Formula & Symmetry & System & Method & Remark & ²⁹Si a_iso [MHz] & Axial component b of the ²⁹Si hyperfine tensor (A∥ = a + 2b) [MHz] \\
\hline
4H-carborundum & P6₃mc & Oᵢ–Mg_Si, 4H polytype, charge -1, spin 1/2, on the quasi-cubic site of Si, about Cs symmetry, nucleus: Si with 4 C at 1.85 to 1.89 Å, 4.46 Å from the atom with the most spin, mean of 2 alike & DD-PBE0 on HSE06 geometries & the isotropic part lacks core polarization & -11.6 & -1.52 \\
diamond cubic elemental silicon & - & Ga_Si–Au_Si, charge 0, spin 1, about C3v symmetry, nucleus: Si with 4 Si at 2.35 to 2.36 Å, 7.72 Å from the atom with the most spin, mean of 6 alike & PBEsol on HSE06 geometries & the ground state is unsure; the isotropic part lacks core polarization & -3.12 & -1.03 \\